DFT results

Q: What does DFT-r2SCAN give for the (112) face of Fe$_{6}$RhSi [P4/mmm, No. 123]?
A: The surface formation energy is 2.18 J/m².

Task: estimate the DFT-r2SCAN result for the (001) surface of Zn2SiTe4 [I-4].
Answer: surface formation energy 0.39 J/m²

Q: What does DFT-r2SCAN give for the (21$\bar{3}$1) face of TiNb$_{3}$O$_{6}$ [R$\bar{3}$, No. 148]?
A: The surface formation energy is 1.15 J/m².

Q: What does DFT-r2SCAN give for the (111) face of HoCoSi$_{2}$ [Cmcm, No. 63] (no spin)?
A: The surface formation energy is 1.67 J/m².

Q: What does r2SCAN+rVV10 give for the (11$\bar{2}$1) face of SrCl$_{2}$·6H$_{2}$O [P321, No. 150]?
A: The surface formation energy is 0.30 J/m².

Task: estimate the r2SCAN+rVV10 result for the (130) face of CsNdMnS$_{3}$ [Cmcm, No. 63].
Answer: surface formation energy 0.49 J/m²

Q: What does DFT-r2SCAN give for the (22-3) surface of Cu3AsSe3S [Cm]?
A: The surface formation energy is 0.30 J/m².

Task: estimate the r2SCAN+rVV10 result for the (010) face of Ca$_{3}$In$_{4}$Sn [Cmcm, No. 63].
Answer: surface formation energy 0.66 J/m²

Task: estimate the DFT-r2SCAN result for the (001) face of Ni$_{7}$Cu$_{5}$ [Pmm2, No. 25].
Answer: surface formation energy 1.97 J/m²

Q: What does r2SCAN+rVV10 give for the (201) surface of Hf2ZrN4 [Pnma] (remark: perhaps lowered by a distortion)?
A: The surface formation energy is 2.11 J/m².

Task: estimate the DFT-r2SCAN result for the (11$\bar{2}$6) face of Fe$_{4}$Zn [R$\bar{3}$m, No. 166].
Answer: surface formation energy 2.28 J/m²

Q: What does r2SCAN+rVV10 give for the (10$\bar{1}$1) face of digallium trisulfide [R$\bar{3}$m, No. 166] (remark: perhaps lowered by a distortion)?
A: The surface formation energy is 0.36 J/m².

Q: What does DFT-r2SCAN give for the (11$\bar{2}$6) face of ordered Mg$_{0.8}$Cd$_{0.2}$Te [R3m, No. 160] (remark: perhaps lowered by a distortion)?
A: The surface formation energy is 0.52 J/m².

Q: What does DFT-r2SCAN give for the (001) face of La$_{3}$NiSi$_{3}$ [Imm2, No. 44]?
A: The surface formation energy is 0.60 J/m².

Task: estimate the DFT-r2SCAN result for the (110) face of Cu$_{8}$Ge [I4/mmm, No. 139].
Answer: surface formation energy 1.49 J/m²

Q: What does DFT-r2SCAN give for the (310) face of Sc$_{4}$Ge$_{3}$ [I$\bar{4}$3d, No. 220]?
A: The surface formation energy is 1.48 J/m².

Task: estimate the DFT-r2SCAN result for the (301) face of TaNb$_{2}$B$_{2}$ [P4/mbm, No. 127].
Answer: surface formation energy 3.36 J/m²

Q: What does r2SCAN+rVV10 give for the (100) surface of K2PdBi2 [Cmcm]?
A: The surface formation energy is 0.37 J/m².

Task: estimate the DFT-r2SCAN result for the (01$\bar{1}$8) face of HgTl$_{2}$O [R3m, No. 160].
Answer: surface formation energy 0.17 J/m²

Task: estimate the DFT-r2SCAN result for the (010) surface of KVO2(SO4)·H2O [P21/c].
Answer: surface formation energy 0.29 J/m²

Q: What does DFT-r2SCAN give for the (101) face of BeAl$_{2}$Te$_{4}$ [I$\bar{4}$, No. 82]?
A: The surface formation energy is 0.47 J/m².

Q: What does DFT-r2SCAN give for the (10-2) surface of LiLa2TaO6 [P21/c]?
A: The surface formation energy is 0.97 J/m².

Task: estimate the r2SCAN+rVV10 result for the (123) surface of AgAlCl4 [I-4].
Answer: surface formation energy 0.21 J/m²

Q: What does DFT-r2SCAN give for the (111) face of Ti$_{3}$Ta$_{2}$B$_{6}$ [Cmmm, No. 65]?
A: The surface formation energy is 3.31 J/m².